Calculations on an O atom (bonded to 3 In and 1 Ga; 2.96 Å from the defect) at interstitial H (charge -1; as a hydroxyl; nearest metals Ga at 2.5 Å, Ga at 2.5 Å, Ga at 2.5 Å, Ga at 2.6 Å and In at 2.8 Å) in non-crystalline In-Ga oxide of metal composition In:Ga = 1:2 with r²SCAN (remark: not checked against measurements; a learned potential made the glass; metals trap two of the electrons, and in HSE06 such forms are almost never as stable as charge +1; includes a lasting rearrangement of the glass; without the cell's charged background, about 0.2 eV higher per unit of positive charge; with the core hole its sign may differ) yield an initial-state O 1s core-level binding energy shift relative to the O average in the defect-free film of 0.39 eV and an O 1s binding energy shift without final-state effects, relative to the same atom in the absence of the defect of 0.37 eV.